DFT results

r2SCAN meta-GGA gives NbMoGeSi3 (P4mm, tetragonal) an E_form of -0.4 eV per atom.

r2SCAN meta-GGA predicts that LaMg2NbN4 (I-42m, tetragonal) has an E_form of -1.3 eV per atom.

r2SCAN+rVV10 predicts that Ga3Te2Se (Cmcm, orthorhombic) has an E_form of -0.5 eV per atom.

DFT (PBEsol) predicts that Ca2Y (I4/mmm, tetragonal) has an E_form of 0.1 eV per atom.

r2SCAN meta-GGA gives CaB2C16 (Cm, monoclinic) an E_form of -0.1 eV per atom.

r2SCAN meta-GGA gives BaCaTaN3 (C2/c, monoclinic) an E_form of -1.4 eV per atom.

r2SCAN meta-GGA gives InCl (P-43m) an E_form of -0.9 eV per atom. Measurements on InCl (P213) find a formation enthalpy of -186 kJ/mol, or -0.964 eV/atom (298 K).

r2SCAN+U gives Y4Cr2NbSbO14 (C2/m, monoclinic) an E_form of -3.2 eV per atom.

r2SCAN meta-GGA predicts that ScZr4Os5 (P4/m, tetragonal) has an E_form of -0.6 eV per atom.

r2SCAN+rVV10 predicts that BeTiO3 (R-3c, rhombohedral) has an E_form of -3.1 eV per atom.

rev-vdW-DF2 gives WSiP3 (R3m, rhombohedral) an E_form of -0.3 eV per atom.

r2SCAN meta-GGA gives PtAuInBi (Pmm2) an E_form of -0.3 eV per atom.

r2SCAN meta-GGA predicts that TiWSi4 (P4/mmm, tetragonal) has an E_form of -0.3 eV per atom.

r2SCAN+rVV10 predicts that Sc2CO (R-3m, rhombohedral) has an E_form of -2.2 eV per atom.

r2SCAN meta-GGA predicts that SrTh2GeNb2O12 (C2/c) has an E_form of -3.3 eV per atom.

r2SCAN+rVV10 predicts that Hg4As6O11 (C2/c, monoclinic) has an E_form of -1.0 eV per atom.

r2SCAN+rVV10 gives VMoTe2Cl2 (P3m1, trigonal) an E_form of -1.0 eV per atom.

r2SCAN+rVV10 gives NaCu3S2 (P-3m1, trigonal) an E_form of -0.5 eV per atom.

r2SCAN meta-GGA predicts that Ba2PbTi4SnO12 (Pmm2, orthorhombic) has an E_form of -2.9 eV per atom.

r2SCAN+rVV10 gives Cs3TaSb8 (C2, monoclinic) an E_form of -0.3 eV per atom.

r2SCAN+rVV10 predicts that Ga3N2O2F11 (P-1) has an E_form of -2.1 eV per atom.

r2SCAN meta-GGA gives KNaSnSi3As6 (C2/c, monoclinic) an E_form of -0.3 eV per atom.

r2SCAN meta-GGA gives BaLa3LuSi3O13 (P21) an E_form of -3.5 eV per atom.

r2SCAN meta-GGA predicts that FeGa2N3 (Cmc2_1, orthorhombic) has an E_form of -0.4 eV per atom.

r2SCAN meta-GGA predicts that wurtzite-kesterite Ag2ZnSnS4 has an E_form of -0.5 eV per atom.

r2SCAN meta-GGA gives HfTa11C6 (P-3m1) an E_form of -0.7 eV per atom.

r2SCAN meta-GGA gives Sr2Hg (Pnma, orthorhombic) an E_form of -0.4 eV per atom.

r2SCAN meta-GGA gives Li8ZrW6N12 (P-31m, trigonal) an E_form of -0.9 eV per atom.

r2SCAN meta-GGA predicts that antifluorite Be2Si has an E_form of 0.3 eV per atom.

PBE0 gives CsReO4 (Cmc21) an E_form of -1.9 eV per atom. Measurements on CsReO4 (Pnma) find a formation enthalpy of -1076 kJ/mol (298 K).

r2SCAN+rVV10 predicts that Pr4BiPdSe3 (Amm2, orthorhombic) has an E_form of -1.6 eV per atom.

r2SCAN+rVV10 predicts that PbBi2Te2Se2 (R-3m) has an E_form of -0.4 eV per atom.